{"formula": "BaPdGa", "sg": "C2/m", "xc": "r²SCAN", "unscreened Drude plasma energy [eV]": 3.48, "smallest principal value of unscreened ħω_p [eV]": 2.21, "energy of the lowest plasmon mode [eV]": 8.99, "plasmonic quality factor −ε_1/ε_2 at 633 nm": 0.79, "solar energy absorption of an opaque layer [%]": 41, "visible light transmittance of a 10 nm film [%]": 44}
{"formula": "ZrPt5Sb", "sg": "P4/mmm", "xc": "r²SCAN", "Sb 5p electron count per atom (filled states)": 3.3, "occupied Sb 5p band center relative to the Fermi level [eV]": -4.99}
{"formula": "Hf4Rh3Zn", "sg": "I4/mmm", "xc": "r²SCAN", "heat of formation [eV atom⁻¹]": -0.70}
{"formula": "Au6CuSr2Si", "sg": "R-3m", "xc": "r²SCAN", "first-neighbor distance r(Au–Si) [Å]": 2.42, "first-neighbor distance r(Cu–Au) [Å]": 2.51, "first-neighbor distance r(Sr–Au) [Å]": 3.48}
{"formula": "In7AgMg4", "sg": "C2/m", "xc": "r²SCAN", "volume [Å^3/atom]": 22.9}
{"formula": "RhGeS", "sg": "P2_1", "xc": "r²SCAN", "shear elastic modulus [GPa]": 87.0, "Young's modulus [GPa]": 217, "Poisson's ratio": 0.25, "density [g/cc]": 6.99, "bulk modulus B [GPa]": 142, "universal anisotropy index A^U": 0.37}
{"formula": "C6H14MgN8O14", "sg": "P-1", "xc": "r²SCAN+rVV10", "energy separation between the two highest valence bands [eV]": 0.00}
{"formula": "Cd8Sr3Ge4", "sg": "I4/mmm", "xc": "r²SCAN", "ε_2^inter(3 eV)": 16, "ε_2^inter(5 eV)": 5.1}